| Compound | Symmetry | Case | Functional | Remark | log₁₀ c_v for 50% N trapping at 100 °C (c_v in vacancies per host atom) | log₁₀ c_v for 50% N trapping at 400 °C (c_v in vacancies per host atom) | log₁₀ c_v for 50% N trapping at 800 °C (c_v in vacancies per host atom) |
|---|---|---|---|---|---|---|---|
| Ir | Fm-3m | N trapped at a vacancy | r2SCAN meta-GGA | not checked against measurements | -12.2 | -7.2 | -4.9 |
| CTa | Fm-3m | V_C–N complex | RPBE on rescaled r2SCAN geometries | not checked against measurements | -66.5 | -36.9 | -23.1 |